DFT results

With PBEsol, we obtain for ordered Ge$_{1.5}$Si$_{1.5}$N$_4$ (space group Cc, No. 9) a B$_0$ of 199 GPa.

Calculations on a neutral Si vacancy defect in LaMnSiN (space group P4/nmm, No. 129) (vs. pure elements, 32 atoms/cell) with HSE06 (remark: doubtful: it includes the strain energy of another functional's geometry) yield an E$_f$ of 2.16 eV.

With HSE06, we obtain for Sn incorporated on the Ga sublattice in GaAl$_2$B$_2$As$_5$ (space group R3m, No. 160) (1/4 substitution) a theoretical largest gap near E$_F$ of 1.013 eV and a theoretical ε(lowest unoccupied) − ε(highest occupied) of 0.000 eV.

With PET-OMAD-S (machine-learned potential), we obtain for neutral Ge on the Al site (site 1 of 3) in Al$_5$Ge (space group Cmmm, No. 65) (36-atom supercell, Al-rich conditions) an E$_f$ of 0.01 eV.

With r2SCAN, we obtain for a (001) film of LaPtGa2 (about 9 Å thick (on the ordered crystal's own axes), with Al for the outermost Ga) a theoretical band gap E$_g$ of 0.00 eV.

With r2SCAN, we obtain for a neutral Ir vacancy defect in La$_4$IrPdTe$_2$ (space group P2/m, No. 10) (vs. pure elements, 32 atoms/cell) an E$_f$ of 1.99 eV.

With SCAN+rVV10, we obtain for the (101) surface of Ba$_4$Ga (space group I4/m, No. 87) (11.6 Å thin film) a WF of 2.37 eV.

Calculations on Pt substituting for Au (next to 6 Bi and 2 Cu) in Au2Cu4Sn3Bi3 (space group P3m1) (1 in 6) with r²SCAN+SOC yield a density of electronic states g(E) within roughly 0.4 eV on either side of the Fermi level of 0.393 states/eV per atom.

With HSE06, we obtain for La$_2$Cl$_5$At (space group Pm, No. 6) (remark: doubtful: this method may have relaxed the cell to another structure than the given one) a theoretical largest gap near E$_F$ of 3.828 eV and a theoretical ε(lowest unoccupied) − ε(highest occupied) of 3.828 eV.

With vdW-DF-C09, we obtain for MgAg$_8$In$_2$ (space group C2/m, No. 12) a density of electronic states g(E) within roughly 0.4 eV on either side of the Fermi level of 0.276 states/eV per atom.

Calculations on the (100) surface of SrPdZnGe2 (space group I-4m2) (8.5 Å film) with PBEsol yield an E$_{surf}$ of 1.05 J/m2.

Calculations on a neutral In vacancy in MgRh2In (space group P4/mmm) (32-atom cell) with r²SCAN+SOC yield a density of electronic states g(E) within roughly 0.4 eV on either side of the Fermi level of 0.494 states/eV per atom.

Calculations on Ba$_2$RhAgN (space group P4/mmm, No. 123) with PBEsol yield a density of electronic states g(E) within roughly 0.4 eV on either side of the Fermi level of 0.395 states/eV per atom.

With LDA, we obtain for the (110) surface of Ti$_6$C$_5$ (space group C2/m, No. 12) (13.1 Å thin film) a WF of 3.00 eV.

Calculations on orthorhombic lanthanum titanium trioxide with PBEsol+DMFT yield a largest long-lived d-shell local moment in the paramagnetic state of 0.428 μB and a largest instantaneous d-shell magnetic moment of 1.349 μB.

With PBEsol+D3(BJ), we obtain for the (11-20) surface of Mg$_7$In$_2$ (space group P-31m, No. 162) (8.3 Å thin film) (remark: doubtful: the cells may differ in a second way, such as a distortion that only some of them made, so their differences needn't come from the stated change) a WF of 3.69 eV.

With r2SCAN, we obtain for TiNb2Ga2 (space group P4/mbm) a density of electronic states g(E) within roughly 0.2 eV on either side of the Fermi level of 0.749 states/eV per atom.

With HSE06, we obtain for Mo incorporated on the In sublattice in InSiTe$_3$ (space group P-31m, No. 162) (1/6 substitution) a theoretical largest gap near E$_F$ of 0.846 eV, a theoretical ε(lowest unoccupied) − ε(highest occupied) of 0.846 eV, a cell spin magnetic moment of 3 μB and a largest local spin magnetic moment μ$_{spin}$ of 2.487 μB.

With SOGGA, we obtain for the (010) surface of ordered Cd$_{0.5}$Zn$_{0.5}$Te (space group Pmc2$_1$, No. 26) (7.7 Å thin film) an E$_{surf}$ of 0.26 J/m2.

With r2SCAN, we obtain for the (010) surface of La$_2$NiSb (space group Pnma, No. 62) (6.7 Å thin film) a WF of 3.13 eV.

With HSE06, we obtain for a neutral O vacancy defect (4-fold site) in HfVO$_4$ (space group P2/c, No. 13) (supercell size: 24 atoms) a theoretical ε(lowest unoccupied) − ε(highest occupied) of 0.911 eV, a cell spin magnetic moment of 4 μB and a largest local spin magnetic moment μ$_{spin}$ of 1.547 μB.

Calculations on PdAu$_3$Al$_4$ (space group Cc, No. 9) with PBEsol yield an atomic volume of 16.5 Å^3/atom.

With TM, we obtain for the (11-20) surface of MgTi$_2$C (space group R-3m, No. 166) (9.2 Å thin film) a density of electronic states g(E) within roughly 0.2 eV on either side of the Fermi level of 0.867 states/eV per atom.

Calculations on the (110) surface of Pt$_3$AuZn$_4$ (space group P4/mmm, No. 123) (10.1 Å thin film) with WC (remark: doubtful: it includes the strain energy of another functional's geometry) yield an E$_{surf}$ of 2.02 J/m2.